Simulation summary

BaLa4FeCu4O13 [P4/m], neutral Cu-on-La antisite, 46-atom cell; DFT-r2SCAN (remark: doubtful); electronic density of states near the Fermi level (within about 0.4 eV) 0.167 states/eV per atom; near-E_F spin polarization 3.60 %; net magnetic moment of the simulation cell (spin only) 8.508 Bohr magnetons; highest spin moment of any atom 3.770 Bohr magnetons
Mg2Pd3Cu3 [Pmmm, orthorhombic], neutral Mg_Cu center (next to 4 Cu, 4 Mg and 4 Pd), 32 atoms per supercell, pure elements as reference; r²SCAN+D3(BJ)-ATM; formation enthalpy -0.2 eV